{"formula": "copper nickel telluride Cu₃NiTe₄", "sg": "P4̄3m, No. 215", "case": "selenium replacing tellurium (SeTe), 1 in 16", "xc": "PBEsol", "substitution energy [eV]": -0.26}
{"formula": "CaInB2O6", "sg": "R-3", "case": "C substituting for B, 1 in 8", "xc": "PET-OMat-S (machine-learned potential)", "substitution energy [eV]": 0.72}
{"formula": "cesium rubidium zinc phosphide CsRbZn₂P₂", "sg": "P3̄m1, No. 164", "case": "barium replacing cesium (BaCs), 1 in 4", "xc": "PBEsol", "substitution energy [eV]": -0.36}
{"formula": "palladium silicide Pd₂Si", "sg": "P4/nmm, No. 129", "case": "germanium replacing silicon (GeSi), 1 in 8", "xc": "vdW-DF2", "remark": "doubtful: it includes the strain energy of another functional's geometry", "substitution energy [eV]": 0.38}
{"formula": "face-centered cubic Pt", "case": "substitutional magnesium dopant (MgPt), 1 in 27", "xc": "r2SCAN", "substitution energy [eV]": -2.72}
{"formula": "copper silicide Cu₃Si", "sg": "C2/m, No. 12", "case": "indium replacing silicon (InSi), 1 in 8", "xc": "PBEsol", "substitution energy [eV]": 0.59}
{"formula": "titanium carbide Ti₂C", "sg": "I4₁/amd, No. 141", "case": "gallium replacing titanium (GaTi), 1 in 16", "xc": "PET-MAD-S 1.6 (machine-learned potential)", "substitution energy [eV]": 2.20}
{"formula": "HfTiS₃Se", "sg": "Cm, No. 8", "case": "phosphorus replacing sulfur (PS) (site 6 of 6), 1 in 18", "xc": "HSE06+D3(BJ)", "remark": "doubtful: it includes the strain energy of another functional's geometry", "substitution energy [eV]": 2.75}